Calculations on Ru at the coincidence interface of Ir(111) with TiN(001) (one solute atom per 1.02 nm², matched at 16:11 surface cells, rotated by 4.3°, TiN strained by 3.6% and 0.3%) with DFT (r2SCAN) (remark: this method missed its lab check; an idealized interface, with no sites tried inside the TiN) yield a Rice-Wang change in the work of separation per solute atom (negative if embrittling) (solute on the Ir fracture surface) of -0.11 eV and a change in the work of separation per area (solute on the Ir fracture surface) of -0.02 J/m².

With DFT-PBEsol, we obtain for interstitial O at the (114)[1-10] symmetric tilt grain boundary in C11b WSi2 (one solute atom per 0.82 nm²) (remark: not checked against measurements) a Rice-Wang change in the work of separation per solute atom (negative if embrittling) (solute at its most stable site on either fracture surface) of -2.54 eV.

With DFT (r2SCAN), we obtain for interstitial C at the metastable form of the coincidence interface of Si-terminated NiSi2(111) with O-terminated α-quartz SiO2(0001) (area per solute 0.88 nm², supercell with 7:4 surface cells, rotation angle 19.1°, in-plane strains in SiO2 of 2.4% and 2.4%) (remark: this method missed its lab check; an idealized interface, with no sites tried inside the SiO2; the partner has distorted; the clean interface may be only metastable; the conductor would break within itself first; the fracture surfaces are metastable; the bare oxygen-rich face may have a lower form) a Rice-Wang change in the work of separation per solute atom (negative if embrittling) (solute on the NiSi2 fracture surface) of -0.42 eV and a change in the work of separation per area (solute on the NiSi2 fracture surface) of -0.08 J/m².

Calculations on N segregant at the Σ3 (111)[1-10] STGB in bcc Ta (one solute per 0.76 nm² of boundary area) with RPBE (remark: only its sign in r2SCAN was checked against measurements) yield a Rice-Wang change in the work of separation per solute atom (negative if embrittling) (solute at its most stable site on either fracture surface) of 0.33 eV.

Calculations on Co on the Ru site at the coincidence interface between RuAl(110) and O-terminated α-quartz SiO2(0001) (area per solute 1.26 nm², supercell with 10:6 surface cells, rotation angle 0°, in-plane strains in SiO2 of 1.1% and -1%) with DFT (r2SCAN) (remark: this method missed its lab check; an idealized interface, with no sites tried inside the SiO2; the partner has distorted; the host has moments that may be an artifact; the interface was relaxed in a higher electronic state; the conductor would break within itself first; the fracture surfaces are metastable; the bare oxygen-rich face may have a lower form) yield a Rice-Wang change in the work of separation per solute atom (negative if embrittling) (solute on the RuAl fracture surface) of 0.63 eV and a change in the work of separation per area (solute on the RuAl fracture surface) of 0.08 J/m².

With DFT (r2SCAN), we obtain for S substituting for Al at the coincidence interface of NiAl(110) with N-terminated wurtzite AlN(000-1) (one solute atom per 0.93 nm², matched at 8:11 surface cells, rotated by 12.4°, AlN strained by 3.7% and -2.7%) (remark: this method missed its lab check; an idealized interface, with no sites tried inside the AlN; a lower, rearranged form isn't counted; the conductor would break within itself first) a Rice-Wang change in the work of separation per solute atom (negative if embrittling) (solute on the NiAl fracture surface) of -1.15 eV and a change in the work of separation per area (solute on the NiAl fracture surface) of -0.20 J/m².

Calculations on F at the Σ5 (210)[001] symmetric tilt grain boundary in fcc Au (one solute atom per 0.76 nm²) with RPBE (remark: only its sign in r2SCAN was checked against measurements) yield a Rice-Wang change in the work of separation per solute atom (negative if embrittling) (solute left where the cleavage finds it) of -0.58 eV.

Calculations on interfacial N at coincident Cu(001)/TiN(001) (area per solute 0.83 nm², supercell with 13:9 surface cells, rotation angle 33.7°, in-plane strains in TiN of 1.5% and 1.5%) with DFT (r2SCAN) (remark: this method missed its lab check; an idealized interface, with no sites tried inside the TiN) yield a Rice-Wang change in the work of separation per solute atom (negative if embrittling) (solute on the TiN fracture surface) of 0.84 eV and a change in the work of separation per area (solute on the TiN fracture surface) of 0.16 J/m².

With RPBE, we obtain for Ru_Co at the Σ9 (221)[1-10] STGB in fluorite-structured CoSi2 (one solute per 1.27 nm² of boundary area) (remark: not checked against measurements; the fracture surfaces are metastable) a Rice-Wang change in the work of separation per solute atom (negative if embrittling) (solute at its most stable site on either fracture surface) of -0.15 eV.

With DFT (r2SCAN), we obtain for Ru-doped Σ5 (310)[001] symmetric tilt grain boundary of bcc W (one solute per 0.79 nm² of boundary area) (remark: only its sign was checked against measurements) a Rice-Wang change in the work of separation per solute atom (negative if embrittling) (solute at its most stable site on either fracture surface) of -0.70 eV and a change in the work of separation per area (solute at its most stable site on either fracture surface) of -0.14 J/m².

Calculations on B in place of Si at the MoSi2(110) (tetragonal) / TiN(111) (N-terminated) coincidence interface (area per solute 0.71 nm², supercell with 4:9 surface cells, rotation angle 0.1°, in-plane strains in TiN of 0.9% and 0.6%) with DFT (r2SCAN) (remark: this method missed its lab check; an idealized interface, with no sites tried inside the TiN; the fracture surfaces are metastable) yield a Rice-Wang change in the work of separation per solute atom (negative if embrittling) (solute on the MoSi2 fracture surface) of -0.01 eV and a change in the work of separation per area (solute on the MoSi2 fracture surface) of 0.00 J/m².

Calculations on Cu at the Mo(110)/N-terminated wurtzite AlN(000-1) coincidence interface (area per solute 0.84 nm², supercell with 6:5 surface cells, rotation angle 19.5°, in-plane strains in AlN of 1.4% and -0.6%) with DFT-PBEsol (remark: the same calculation in r2SCAN missed its lab check; an idealized interface, with no sites tried inside the AlN) yield a Rice-Wang change in the work of separation per solute atom (negative if embrittling) (solute on the Mo fracture surface) of -0.03 eV.

With DFT (r2SCAN), we obtain for Ga at the coincidence boundary between Mo (110) and TiN (001) (area per solute 0.84 nm², supercell with 12:10 surface cells, rotation angle 26.2°, in-plane strains in TiN of -1.9% and -4.1%) (remark: this method missed its lab check; an idealized interface, with no sites tried inside the TiN; the fracture surfaces are metastable) a Rice-Wang change in the work of separation per solute atom (negative if embrittling) (solute on the TiN fracture surface) of 1.71 eV and a change in the work of separation per area (solute on the TiN fracture surface) of 0.33 J/m².

Calculations on Zr at the Σ7 (111) twist grain boundary in fcc Cu (one solute atom per 1.16 nm²) with DFT-PBEsol (remark: only its sign in r2SCAN was checked against measurements) yield a Rice-Wang change in the work of separation per solute atom (negative if embrittling) (solute at its most stable site on either fracture surface) of 0.24 eV.

Calculations on Ti_Si at the Σ11 (113)[1-10] symmetric tilt grain boundary in CaF2-type NiSi2 (one solute per 0.72 nm² of boundary area) with DFT (r2SCAN) (remark: not checked against measurements; the cut leaves faces that lie above the crystal's plain ones) yield a Rice-Wang change in the work of separation per solute atom (negative if embrittling) (solute at its most stable site on either fracture surface) of 1.26 eV, a change in the work of separation per area (solute at its most stable site on either fracture surface) of 0.28 J/m² and a free-surface segregation energy from a substitutional site in bulk NiSi2 (negative if bound) (solute at its most stable site on either fracture surface) of -0.07 eV.

With RPBE, we obtain for Mn substituting for Sc at the coincidence interface of Al3Sc(111) with Si-terminated 3C-SiC(111) (one solute atom per 1.16 nm², matched at 4:13 surface cells, rotated by 13.9°, SiC strained by 4.1% and 4.1%) (remark: the same calculation in r2SCAN missed its lab check; an idealized interface, with no sites tried inside the SiC; the conductor would break within itself first; includes a transfer of charge that parted faces wouldn't have) a Rice-Wang change in the work of separation per solute atom (negative if embrittling) (solute on the SiC fracture surface) of 1.94 eV.

With DFT-PBEsol, we obtain for the CoSi2(111)/3C-SiC(111) coincidence interface (Si/Si termination) containing interstitial C (area per solute 1.10 nm², supercell with 9:13 surface cells, rotation angle 13.9°, in-plane strains in SiC of 1.5% and 1.5%) (remark: the same calculation in r2SCAN missed its lab check; an idealized interface, with no sites tried inside the SiC; it's nearly two separate defects in one place; on the faces it's nearly two separate defects) a Rice-Wang change in the work of separation per solute atom (negative if embrittling) (solute on the CoSi2 fracture surface) of 0.52 eV.

Calculations on Ru solute at the Σ3 (111)[1-10] STGB in fcc Ir (one solute per 0.77 nm² of boundary area) with DFT-PBEsol (remark: only its sign in r2SCAN was checked against measurements) yield a Rice-Wang change in the work of separation per solute atom (negative if embrittling) (solute at its most stable site on either fracture surface) of -0.05 eV.

With RPBE, we obtain for Al replacing Co at the coincidence heterointerface of CoSi(001) in the B20 structure and the Ti-terminated (111) face of TiN (area per solute 1.15 nm², supercell with 6:15 surface cells, rotation angle 0°, in-plane strains in TiN of 1.5% and -2.4%) (remark: the same calculation in r2SCAN missed its lab check; an idealized interface, with no sites tried inside the TiN; the interface was relaxed in a higher electronic state; the conductor would break within itself first) a Rice-Wang change in the work of separation per solute atom (negative if embrittling) (solute on the CoSi fracture surface) of 0.00 eV.

Calculations on Ga at the Cu(111)/TaN(0001) coincidence interface with Ta-terminated WC-type TaN (area per solute 0.66 nm², supercell with 4:3 surface cells, rotation angle 30°, in-plane strains in TaN of -0.6% and -0.6%) with RPBE (remark: the same calculation in r2SCAN missed its lab check; an idealized interface, with no sites tried inside the TaN; the conductor would break within itself first) yield a Rice-Wang change in the work of separation per solute atom (negative if embrittling) (solute on the Cu fracture surface) of -0.14 eV.

Calculations on MoSi2 (C11b) (211) twin boundary with Ti on Si sites (one solute per 0.85 nm² of boundary area) with DFT (r2SCAN) (remark: not checked against measurements) yield a Rice-Wang change in the work of separation per solute atom (negative if embrittling) (solute left where the cleavage finds it) of 1.44 eV, a change in the work of separation per area (solute left where the cleavage finds it) of 0.27 J/m² and a free-surface segregation energy from a substitutional site in bulk MoSi2 (negative if bound) (solute left where the cleavage finds it) of -0.77 eV.

Calculations on the Σ5 (310)[001] symmetric tilt coincidence-site-lattice boundary in CsCl-type RhAl with Sn occupying the Rh site (one solute per 0.84 nm² of boundary area) with DFT-PBEsol (remark: not checked against measurements) yield a Rice-Wang change in the work of separation per solute atom (negative if embrittling) (solute at its most stable site on either fracture surface) of -3.01 eV.

Calculations on Al substituting for Ti at the (101) twin boundary in C54 TiSi2 (one solute atom per 0.80 nm², with a the shortest axis and c the longest) with RPBE (remark: not checked against measurements) yield a Rice-Wang change in the work of separation per solute atom (negative if embrittling) (solute at its most stable site on either fracture surface) of -1.42 eV.

Calculations on interfacial Ta at coincident Ru(0001)/TaN(0001) (WC type, N-terminated) (area per solute 1.01 nm², supercell with 16:13 surface cells, rotation angle 13.9°, in-plane strains in TaN of 2.2% and 2.2%) with DFT-PBEsol (remark: the same calculation in r2SCAN missed its lab check; an idealized interface, with no sites tried inside the TaN; the fracture surfaces are metastable) yield a Rice-Wang change in the work of separation per solute atom (negative if embrittling) (solute on the Ru fracture surface) of 1.41 eV.

Calculations on the Σ5 (210)[001] symmetric tilt coincidence-site-lattice boundary in CsCl-type RuAl with W occupying the Ru site (one solute per 1.19 nm² of boundary area) with RPBE (remark: not checked against measurements) yield a Rice-Wang change in the work of separation per solute atom (negative if embrittling) (solute at its most stable site on either fracture surface) of -0.41 eV.

Calculations on interfacial Ar at coincident Cu(111)/Ru(0001) (area per solute 0.72 nm², surface cell ratio 13:12, relative rotation 16.1°, residual Ru strain -2.7% / -2.7%) with DFT (r2SCAN) (remark: this method missed its lab check; an idealized interface, with no sites tried inside the Ru; the conductor would break within itself first) yield a Rice-Wang change in the work of separation per solute atom (negative if embrittling) (solute on the Cu fracture surface) of -5.49 eV and a change in the work of separation per area (solute on the Cu fracture surface) of -1.22 J/m².

Calculations on substitutional Al at the Ni site of the Si-terminated NiSi2(111)/Ti-terminated TiN(111) coincident-site heterointerface (area per solute 0.88 nm², supercell with 7:12 surface cells, rotation angle 10.9°, in-plane strains in TiN of -2.8% and -2.8%) with RPBE (remark: the same calculation in r2SCAN missed its lab check; an idealized interface, with no sites tried inside the TiN; the conductor would break within itself first) yield a Rice-Wang change in the work of separation per solute atom (negative if embrittling) (solute on the TiN fracture surface) of 0.66 eV.

With RPBE, we obtain for Sn at the Ru(0001)/Ti(0001) coincidence interface (area per solute 1.01 nm², surface cell ratio 16:13, relative rotation 13.9°, residual Ti strain 2.2% / 2.2%) (remark: the same calculation in r2SCAN missed its lab check; an idealized interface, with no sites tried inside the Ti; the conductor would break within itself first) a Rice-Wang change in the work of separation per solute atom (negative if embrittling) (solute on the Ru fracture surface) of -1.79 eV.

With RPBE, we obtain for interstitial N at the coincidence interface of C54 TiSi2(001) with N-terminated TiN(111) (1.38 nm² per solute atom, 7:19 coincidence of surface unit cells, 4.2° in-plane rotation, strain in TiN of -3.1% and -3.6%, a-axis shortest and c-axis longest) (remark: the same calculation in r2SCAN missed its lab check; an idealized interface, with no sites tried inside the TiN; may depend strongly on the coverage; the host has moments that may be an artifact; the conductor would break within itself first; the fracture surfaces are metastable) a Rice-Wang change in the work of separation per solute atom (negative if embrittling) (solute on the TiN fracture surface) of 0.62 eV.

With DFT (r2SCAN), we obtain for Ru substituting for Mo at the coincidence interface of tetragonal MoSi2(110) with β-Si3N4(0001) (one solute atom per 0.53 nm², matched at 3:1 surface cells, rotated by 29.9°, Si3N4 strained by 3.1% and 2.8%) (remark: this method missed its lab check; an idealized interface, with no sites tried inside the Si3N4; the fracture surfaces are metastable; includes a transfer of charge that parted faces wouldn't have) a Rice-Wang change in the work of separation per solute atom (negative if embrittling) (solute on the Si3N4 fracture surface) of 5.06 eV and a change in the work of separation per area (solute on the Si3N4 fracture surface) of 1.53 J/m².

Calculations on antimony at the Σ13 (510)[001] symmetric tilt boundary of body-centered cubic Mo (one solute per 0.76 nm² of boundary area) with RPBE (remark: only its sign in r2SCAN was checked against measurements) yield a Rice-Wang change in the work of separation per solute atom (negative if embrittling) (solute left where the cleavage finds it) of -1.90 eV.

Calculations on Ge at the fcc Rh Σ5 (310)[001] symmetric tilt GB (one solute per 0.91 nm² of boundary area) with DFT (r2SCAN) (remark: only its sign was checked against measurements) yield a Rice-Wang change in the work of separation per solute atom (negative if embrittling) (solute left where the cleavage finds it) of -0.89 eV and a change in the work of separation per area (solute left where the cleavage finds it) of -0.16 J/m².